Computed values

Ca2SiAl (Cmcm) by DFT (PBEsol) → lowest ω_opt(Γ) (< 0 if imaginary) 123.3 1/cm, electron-phonon coupling strength λ 0.514, average distance an electron travels between collisions at 300 K 4.685 nm
CdSe (P42/mnm) by DFT (PBEsol) → lowest ω_opt(Γ) (< 0 if imaginary) 12.64 1/cm, average κ_L at 300 K 2.614 W m⁻¹ K⁻¹, κ_L perpendicular to c at 300 K 2.353 W m⁻¹ K⁻¹, lattice thermal conductivity κ_L along c at 300 K 3.138 W m⁻¹ K⁻¹, isotopically pure lattice thermal conductivity κ_pure at 300 K, averaged over x, y and z 2.643 W m⁻¹ K⁻¹; vs experiment: CdSe (P63mc): thermal conductivity = 0.063 W/(cm K) (300 K); CdSe (hexagonal, point group 6mm, P63mc): thermal conductivity = 6.2 W/(m K) (single crystal, in the basal plane, 293 K), thermal conductivity = 6.9 W/(m K) (single crystal, along c, 293 K)
Ti2WHfC4 (Pmmm) by DFT (PBEsol) → incompressibility 294 GPa
Zn4Cd2SeTe5 (P3m1) by PET-OMAD-S (machine-learned potential) → lowest ω_opt(Γ) (< 0 if imaginary) 23.04 1/cm, average κ_L at 300 K 3.114 W m⁻¹ K⁻¹, κ_L perpendicular to c at 300 K 3.254 W m⁻¹ K⁻¹, lattice thermal conductivity κ_L along c at 300 K 2.833 W m⁻¹ K⁻¹, isotopically pure lattice thermal conductivity κ_pure at 300 K, averaged over x, y and z 3.168 W m⁻¹ K⁻¹
LiHS (Ama2), using the LiHSe cell parameters by DFT (PBEsol) → lowest ω_opt(Γ) (< 0 if imaginary) 118.8 1/cm, mean high-frequency relative permittivity 3.026, directionally averaged long-wavelength refractive index 1.740
Bi2WO6 (Aea2) by hybrid DFT (HSE06) → theoretical minimum direct band gap 3.306 eV
Al2TiLa5C2 (I4/mmm) by hybrid DFT (HSE06) → transverse elastic wave velocity in the polycrystal 2.961 km s⁻¹, Debye temperature from elastic constants 330.9 K
NiRu2W (I4/mmm), using the WCo2Ni cell parameters by SCAN → electronic DOS in a window of about ±0.2 eV centered on the Fermi energy 0.814 states/eV per atom, mean Fermi velocity ⟨v_F⟩ 4.924 10⁵ m/s, highest spin magnetic moment among all atomic sites 0.000 μB
CaBa2Se3 (P-3m1) by SCAN+rVV10 → theoretical E_gap 2.23 eV
Mg6Ca2BaSb6 (P-31m) by revM06 (remark: doubtful: it includes the strain energy of another functional's geometry) → ΔE_mix vs. P-3m1 CaMg2Sb2 and P-3m1 BaMg2Sb2 17.72 meV per atom
Rh3Nb2Mn (P4/mmm) by DFT (PBEsol) (remark: not the ground state) → heat of formation -0.30 eV atom⁻¹
ordered GaSb0.2As0.8 (I-4) by r2SCAN+SOC → CBM effective mass 0.04 mₑ
Au4Ru2Sc3Zr3 (I4/mmm) by MACE-MPA-0 (machine-learned potential) → incompressibility 120 GPa
WTa5 (P4/mmm) by DFT (r2SCAN) → volume per atom 17.6 Å³/atom
ordered Cd0.5Zn0.5S0.75Se0.25 (Amm2) by DFT (r2SCAN) → CBM effective mass 0.16 mₑ
AlY2N3 (Immm) by PBE0+SOC → frequency of the highest optical mode at Γ in the computed cell 651.8 1/cm
Pt4TaHf (Pmmm) by DFT (PBEsol) (remark: without LO-TO splitting) → top zone-centre optical mode 178 1/cm
ZnRu2W (P4/mmm) by hybrid DFT (HSE06) → incompressibility 245 GPa
ordered Be2Zn0.5Cd0.5Se3 (P1) by rSCAN (remark: doubtful: it includes the strain energy of another functional's geometry) → heat of formation -0.86 eV atom⁻¹
TaNi2Si2 (I4/mmm) by DFT (PBEsol) → elastic constant C33 336.1 GPa, elastic constant C44 90.55 GPa, Hill-averaged Poisson ratio 0.330, longitudinal sound velocity v_l (polycrystalline) 5.938 km s⁻¹, transverse elastic wave velocity in the polycrystal 2.994 km s⁻¹, Debye temperature from elastic constants 429.7 K
Sc2S3 (C2/m), uniaxially strained by -0.75% along [010] by DFT (r2SCAN) → lowest ω_opt(Γ) (< 0 if imaginary) 84.44 1/cm, mean high-frequency relative permittivity 7.173, directionally averaged long-wavelength refractive index 2.678
HgSn3SeTe3 (Amm2) by PET-MAD-S 1.6 (machine-learned potential) → incompressibility 25 GPa
Al4PAs3 (R3m) by DFT (PBEsol) (remark: without LO-TO splitting) → top zone-centre optical mode 431 1/cm
Pb3P4 (P-43m) by DFT (PBEsol) → longitudinal sound velocity v_l (polycrystalline) 2.525 km s⁻¹, transverse elastic wave velocity in the polycrystal 1.576 km s⁻¹, Debye temperature from elastic constants 175.2 K
half-Heusler SnIrNb by hybrid DFT (HSE06) → theoretical minimum direct band gap 1.844 eV
cubic perovskite AlYO3 by DFT (r2SCAN) → directional harmonic mean hole mass ⟨1/m_h*⟩⁻¹ 0.757 mₑ
SbBr3 (P-1) by rVV10 (remark: without LO-TO splitting) → top zone-centre optical mode 187 1/cm
ErCsS2 (R-3m), (0001)-plane biaxial strain: +2.4% by PET-OMat-S (machine-learned potential) (remark: without LO-TO splitting) → top zone-centre optical mode 254 1/cm
NiRhHg3Mg (C2/m), at 12 gigapascals by mBEEF → electronic DOS in a window of about ±0.2 eV centered on the Fermi energy 0.393 states/eV per atom
PtY2N2 (I4/mmm) by DFT (PBEsol) → length of lattice vector a 3.416 angstrom, unit-cell edge length c 12.56 angstrom, crystallographic density D_x 9.086 g/cc, average nearest-neighbour interatomic distance 2.151 angstrom
GaAl2BN4 (I-42m), at 6 GPa by DFT (r2SCAN) → relative volume variation -2.358 %
SnCuAu2 (R3m), (10-10)-plane biaxial strain: -1.5% by SevenNet-0 (machine-learned potential) → lowest ω_opt(Γ) (< 0 if imaginary) 55.19 1/cm